bare Ge(100), with buckled dimers (p(2×2)), Hf atom (in C6H18HfN3; bonded to 2 N and 2 H, and to 2 Ge of the surface) of the adsorbed product of the step Hf(NMe2)3* → Hf(NMe2)2* + NMe2* (earlier: Hf(NMe2)4 dissociates at its bond to NMe2), coverage 0.78 per nm²; r2SCAN+rVV10 (remark: the product may have lower forms); smallest bond length d(Hf–N) 2.00 Å; maximum Hf–N bond length 2.09 Å; smallest bond length d(Hf–H) 2.16 Å; maximum Hf–H bond length 2.21 Å; min. Hf-Ge bond length (to surface) 2.64 Å; d<sub>max</sub>(Hf–Ge_surf) 2.77 Å
bare β-Si<sub>3</sub>N<sub>4</sub> (0001) surface, Hf atom (bonded to 3 N and C, and to 3 N of the surface) of intact adsorbed HfCp(NMe2)3, coverage = 0.67/nm2; r2SCAN+rVV10 (remark: the surface is metastable, as it has a lower form; partly dissociated, with a bond stretched by over 18%; at best metastable, as a reacted form is lower); smallest bond length d(Hf–N) 2.15 Å; maximum Hf–N bond length 2.36 Å; Hf-C bond distance 2.59 Å; min. Hf-N bond length (to surface) 2.22 Å; d<sub>max</sub>(Hf–N_surf) 2.59 Å; perpendicular height above the outermost heavy atom of the adsorbate-free substrate 1.2 Å